LiRuGa2 (Fm-3m, cubic) / DFT (LDA) / density of states within about 0.4 eV of the Fermi level 0.434 states/eV per atom
ordered Hf0.5Ti0.5O2(010) surface (Pc, monoclinic), t_film = 10.0 Å / DFT (PBE) / electron affinity 4.2 eV
ordered Cd0.2Zn0.8S (Cm, monoclinic), neutral vacancy on the sulfur sublattice (VS) (site 1 of 5), 30-atom host supercell, chemical potentials taken from the elemental phases / SevenNet-0+D3(BJ) (machine-learned potential) / defect formation energy 2.4 eV
Bi4Sb2STe8 (C2/m, monoclinic) / DFT (PBE) / calculated smallest direct gap 0.227 eV
GaVC2 (R3m, rhombohedral), niobium dopant on a vanadium site (Nb_V), 1 of 7 replaced / DFT (PBEsol) / mean distance from the doped site to its 4 nearest neighbours 2.046 Å / change in volume per atom 1.473 %
Ta2CSe(11-20) surface (P-6m2, hexagonal), t_film = 7.9 Å / DFT (PBE) / calculated band gap 0.0 eV
beta-cesium chromium trichloride(010) surface, t_film = 10.7 Å / DFT (PBEsol) (remark: not the ground state) / mean distance to the nearest neighbour 2.578 Å / distance between the film's outermost nuclei 10.30 Å / shortest distance between two atoms 2.344 Å
GeSiCSn (R3m), neutral Ge interstitial, 28-atom cell / DFT (PBEsol) / largest shift of a host atom 0.850 Å
fcc titanium, neutral boron interstitial (B_i), 27-atom host supercell, chemical potentials taken from the elemental phases / DFT (r2SCAN) / defect formation energy -0.8 eV
TiNbO4(010) surface (Cmmm, orthorhombic), t_film = 13.5 Å / DFT (PBE) (remark: doubtful: it includes the strain energy of another functional's geometry) / surface energy 0.5 J/m2
magnesium phosphide (Mg3P2) (Pn-3m, cubic), (111) surface, t_film = 6.9 Å / DFT (r2SCAN) / electron affinity 2.4 eV
alpha-cesium chloride(110) surface, t_film = 11.5 Å / PET-OMAD-S (machine-learned potential) / surface energy 0.2 J/m2
GdYGe2 (Amm2, orthorhombic) / DFT (r2SCAN) / density of states within about 0.2 eV of the Fermi level 0.498 states/eV per atom / mean Fermi velocity 4.472 10⁵ m/s / spin polarisation near the Fermi level -7.75 % / largest spin moment on one atom 7.133 μB
PtNiGe2 (Pmn21), (100) surface, 7.3 Å film / PET-OMat-S (machine-learned potential) / surface energy 1.1 J/m2
CrOCl, Se substituting for Cl in a sheet, 25% Se / DFT (r2SCAN) / net spin moment of the cell 11 μB / largest spin moment on one atom 2.863 μB
ZrGa2-type TiAl2(010) surface, t_film = 12.0 Å / EAM (force field) / surface energy 1.1 J/m2
HfSn3S7Se (Pm), Al substituting for Sn (site 3 of 3), 1 in 6 / PET-MAD-S 1.6+D3(BJ) (machine-learned potential) / substitution energy -0.7 eV
In3Se2S (Cm, monoclinic), 2D form, thickness 1 layer / optB88-vdW / electron affinity 4.7 eV
Bi2O2S (I4/mmm), (101) surface, 11.1 Å film / DFT (PBEsol) (remark: doubtful: it includes the strain energy of another functional's geometry) / surface energy 0.5 J/m2
TaTi3 (Fm-3m) / DFT (PBE) / volume 17 Å³/atom
Td-tungsten telluride / DFT (PBE) (remark: doubtful: it includes the strain energy of another functional's geometry) / energy of formation -0.1 eV/atom; vs lab value: formation enthalpy = -38 kJ/mol (single crystal, 298.15 K, fluorine combustion calorimetry)
dhcp aluminum(10-10) surface, t_film = 4.9 Å / PET-OMAD-S (machine-learned potential) / surface energy 0.9 J/m2; vs lab value: Al (Fm-3m): mean surface energy = 0.98 J/m² (solid-vapor surface)
ordered Mg0.5Zn0.5O(11-20) surface (P-6m2, hexagonal), t_film = 3.5 Å / DFT (r2SCAN) / surface energy 1.2 J/m2
ordered W0.5Mo0.5O3 (Pm, monoclinic), 2D form, 2 monolayers / DFT (r2SCAN) (remark: doubtful) / ionization energy 9.1 eV